| formula | space group | system | functional | remark | result |
|---|---|---|---|---|---|
| amorphous SiO₂ with 4.1 OH groups/nm² | - | intact adsorbed HfF4, coverage 0.69 per nm² | r2SCAN on r2SCAN+rVV10 geometries | one small patch, and a learned potential made the glass; the surface is metastable, as it has a lower form | vacuum level (VL) shift due to the adsorbate, referenced to the adsorbate-free surface 0.82 eV |
| InGaZnO4 | P2/m | Sn on Ga's site next to a vacancy of Zn, Ga and Zn ordered in rows, charge 0, spin 1/2, about C1 symmetry, nucleus: In with 6 O at 2.13 to 2.22 Å, 2.22 Å from the atom with the most spin, the lower in isotropic coupling's size of 2 such | PBEsol on HSE06 geometries | this charge is never the stable one; the isotropic part lacks core polarization | isotropic hyperfine coupling constant a_iso for ¹¹⁵In -131 MHz; b(¹¹⁵In) (A∥ = a + 2b) 0.94 MHz |